First-principles data

- SrCa2Zn [P4mm]: r2SCAN G 14 GPa, modulus of elasticity 34 GPa
- CaSb2Te4 [R-3m]: r²SCAN+rVV10 G 20 GPa, modulus of elasticity 50 GPa
- UIrAl [P-62m]: r2SCAN G 57 GPa, modulus of elasticity 151 GPa
- Ba5In4Bi5 [P4nc]: r2SCAN G 12 GPa, modulus of elasticity 32 GPa
- Sc3Pd2Hg3 [P-62m]: r2SCAN G 32 GPa, modulus of elasticity 87 GPa
- AgIrS2 [P2_1/m]: r²SCAN+rVV10 G 28 GPa, modulus of elasticity 76 GPa
- HfTiPd6 [P6_3/mmc]: r2SCAN G 90 GPa, modulus of elasticity 234 GPa
- MnP-type rhodium silicide: r2SCAN G 105 GPa, modulus of elasticity 270 GPa
- orthorhombic MnNiGe: r2SCAN G 52 GPa, modulus of elasticity 137 GPa
- BiGaTeO6 [P-31c]: r2SCAN G 70 GPa, modulus of elasticity 181 GPa
- Hf2Fe3Ir [P6_3/mmc]: r2SCAN G 88 GPa, modulus of elasticity 228 GPa
- URh2Sn [I4/mmm]: r2SCAN G 11 GPa, modulus of elasticity 33 GPa
- Ag2SiF6 [P-3m1]: r²SCAN+rVV10 G 11 GPa, modulus of elasticity 30 GPa
- Ga35CrN36 [Cm]: r2SCAN G 93 GPa, modulus of elasticity 242 GPa
- BaCu2SnS4 (copper barium tin sulfide) [P3_121]: r2SCAN G 28 GPa, modulus of elasticity 72 GPa
- Sc5Sb2Te2 [Cmce]: r²SCAN+rVV10 G 38 GPa, modulus of elasticity 98 GPa